[r2SCAN+rVV10] KTcH2Br8 in P-1, #2: quadrupole coupling size (Tc) = 12.8 MHz, highest NQR line (Tc) = 2.12 MHz, field gradient Vzz (H) = 1.50 ×10²¹ V/m², field gradient's asymmetry (H) = 0.01, quadrupole coupling size (H) = 0.104 MHz, highest NQR line (H) = 0.078 MHz